amorphous InGaZnO4, O atom (of a hydroxyl; neighbours Zn at 2.09 Å (which has 5 O), In at 2.18 Å (6 O), Zn at 2.28 Å (4 O); H at 0.972 Å; 0.97 Å from the defect) at interstitial H (charge -1; as a hydroxyl; nearest metals Zn at 2.6 Å, Zn at 2.7 Å, In at 2.7 Å, Ga at 3.1 Å and Ga at 3.3 Å) by r2SCAN (remark: such values missed their lab check; a learned potential made the glass; metals trap two of the electrons, and in HSE06 such forms are almost never as stable as charge +1; includes a lasting rearrangement of the glass) → nuclear quadrupole coupling constant C_Q of ¹⁷O -6.03 MHz, quadrupole asymmetry parameter η 0.38